Computed values

a (111)-oriented Ta3B2 surface in P4/mbm was studied in r²SCAN, where its specific surface energy equals 3.5 J/m^2. ScMg2Sn in P4/mmm was studied in r2SCAN+rVV10, where its ΔEf equals -0.4 eV atom⁻¹. Within r2SCAN+rVV10, Pd7Se4 in P2_12_12 is found to have an elastic shear modulus of 30 GPa and an elastic modulus of 85 GPa. Ni3In4 in C2/m was studied in r²SCAN, where its magnetic moment equals 0.0 μB/atom. Mg2TeO5 in C2/c was studied in Boltzmann equation in r2SCAN, where its relative coherence contribution to the lattice thermal conductivity at room temperature (BTE, r2SCAN) equals 4.63 %, its κL,max/κL,min at room temperature (r2SCAN, BTE) equals 1.58, its lowest directional κL at room temperature (r2SCAN, phonon BTE) equals 8.62 W/mK, its mean relative phonon linewidth at room temperature (BTE, r2SCAN) equals 1.47 % and its κl,avg at room temperature (r²SCAN) equals 10.44 W/mK. Within r²SCAN, a (10-14)-oriented CaGe3Se4 surface in R3m is found to have a specific surface energy of 0.4 J/m^2. In the lab, Cr2B (I4/mcm) shows a density of 6.53 g/cm³ (CuAl2 type, theoretical (X-ray) density). Cr2B (dichromium boride) in I4/mcm was studied in r²SCAN, where its theoretical density equals 6.88 g/cm³, its formation energy ΔEcp relative to the most competing phases equals 66 meV atom⁻¹, its cohesive energy (E_coh) equals 4.61 eV atom⁻¹ and its density of states at the Fermi energy equals 0.71 per eV per atom. Within r²SCAN, ZnCrO4 in Cmcm is found to have a magnetic moment of 0.0 μB/atom.